Computed values

crystal  case  theory  maximum attractive force on the departing Al atom [eV/Å]  vertical rise Δz of Al at maximum force [Å]  polar emission angle as the Al comes clear of the surface [deg]  in-plane kinetic energy of Al on leaving the surface [eV]  total kinetic energy of the slab atoms at the moment the Al comes clear [eV]  largest slab-atom displacement at the moment the ejected Al comes clear [Å]
initially bare Al(110), then modified (added O: 2.2 per nm²)  recoil ejection of Al from the surface, kick along the outward normal to the Al atom, which has 6 Al-Al and 2 Al-O bonds to the surface and lies 1.29 Å below the highest atom, 0.90 nm² cell at 0 K, one trajectory after a recoil of 8.335 eV  r2SCAN molecular dynamics  6.76  0.71  3  0.00  2.94  0.49